InGaZnO4 in the amorphous phase, O atom (neighbours In at 2.07 Å (which has 6 O), In at 2.12 Å (6 O), In at 2.21 Å (6 O)), defect-free, quenched sample 6, 1 eV broadening, energy scale calibrated to ZnO's measured peak | r²SCAN with a full core hole (remark: not checked against measurements; a learned potential made the glass) | oxygen K-edge photoabsorption cross section at peak 1 of 2 1.09 Mb | O K-edge absorption cross section at the 2nd of 2 peaks 0.80 Mb
monoclinic HfO2 [P21/c], baddeleyite structure, axes a < b < c, β = 100°, in biaxial tension in (001), equal strains in the plane, free along its normal | r²SCAN | in-plane normal stress along [010] at maximum stress (tension positive) 21.4 GPa | tension-positive in-plane direct stress at right angles to [010] at the highest stress reached 19.0 GPa | minimum Hf–O distance at maximum stress among atoms that are neighbors in the unstrained crystal 2.1 Å | d_max(Hf–O) at peak stress over pairs that are neighbors at zero strain 2.43 Å | shortest O–O bond length at peak stress among bonds present in the unstrained crystal 2.58 Å | maximum O-O distance at maximum stress among pairs that are neighbors at zero strain 2.66 Å
α-cristobalite SiO2(101) with 4.9 Si-H per nm², reaction Si-H* + SiMe3(NMe2) → Si-SiMe3* + HNMe2 (SiMe3(NMe2) = (dimethylamino)trimethylsilane), 1.63 nm² cell | r²SCAN+rVV10 | partial charge of the reacting H atom at the transition state from Bader analysis 0.43 e | partial charge of the reacting N atom at the transition state from Bader analysis -1.30 e
cyclo[CCHCHCHCHCH] adsorbed on Mo(110) | rev-vdW-DF2 | net Bader charge of the adsorbate -1.41 e | ΔΦ (after minus before adsorption) at one adsorbate per 1.12 nm² -0.63 eV | maximum harmonic vibrational wavenumber of the adsorbate 3055 cm-1
slab model of the monoclinic ZrO2 (001) surface (P21/c, free-standing, 6 cation layers), with 1 × (O replaced by 2 F) on each face per 27 Å² cell | r²SCAN on r²SCAN+rVV10 geometries (remark: not checked against measurements) | surface energy σ (mean of both faces, relative to the crystal and free HF and H2O at 0 K) -0.10 J/m² | relative energy (references: monoclinic P21/c bulk, free HF and free H2O, 0 K) -28.8 meV per cation | E_sub per substitution of 2 F for one O on the pristine slab, using HF and producing H2O (negative when energetically favoured) -2.820 eV | magnitude of the vacuum-level step across the film 0.00 eV
reaction Ru(dmbd)* → Ru(CH3C(CH)C(CH2)CH3)* + H* on Ru(10-11), dmbd: 2,3-dimethylbutadiene | optB88-vdW//rev-vdW-DF2 (remark: the same calculation in rev-vdW-DF2 missed its lab check) | activation energy (E_a) relative to the adsorbed reactant state 0.55 eV
H-terminated Si(111) (one H per surface Si atom), etch step (*Si)GeH3 + H(g) → *Si• + GeH4(g) (H• breaking the last Ge-Si back bond, from the Ge side), 1.15 nm² cell | RPBE//r²SCAN+rVV10 (remark: not checked against measurements) | E_ads of the reactant (negative if bound) 0.07 eV | overall reaction energy (isolated reactants to isolated products) -1.17 eV | relative energy of the adsorbed product state (separated reactants = 0) -1.10 eV | desorption energy of the gas-phase product -0.07 eV